| Compound | System | Method | Remark | Result |
|---|---|---|---|---|
| Ruddlesden-Popper Sr5Ti4O13 | stress-free, space group Ccc2 | PBEsol | not checked against measurements | minimum Γ-point optical phonon wavenumber (44-atom cell, without LO/TO splitting) 27 cm^-1; maximum optical phonon frequency at Γ (44-atom cell, LO–TO splitting neglected) 817 cm^-1 |
| a (111) superlattice of rock-salt MgO and BeO | 4 and 2 cation planes in turn, stress-free, space group Cm | PBEsol | not checked against measurements; the rock-salt cell is partly reconstructed; functionals give different space groups | minimum Γ-point optical phonon wavenumber (48-atom cell, without LO/TO splitting) 59 cm^-1; maximum optical phonon frequency at Γ (48-atom cell, LO–TO splitting neglected) 1186 cm^-1 |
| YAlO₃ (perovskite) | space group 62 (Pnma), zero-stress equilibrium geometry | PBEsol | not checked against measurements | minimum Γ-point optical phonon wavenumber (20-atom cell, without LO/TO splitting) 128 cm^-1; maximum optical phonon frequency at Γ (20-atom cell, LO–TO splitting neglected) 716 cm^-1 |
| RP-structured Sr₃Zr₂O₇ | (001) film at -2% biaxial strain, space group Cmc21 | PBEsol | not checked against measurements | minimum Γ-point optical phonon wavenumber (24-atom cell, without LO/TO splitting) 78 cm^-1; maximum optical phonon frequency at Γ (24-atom cell, LO–TO splitting neglected) 795 cm^-1 |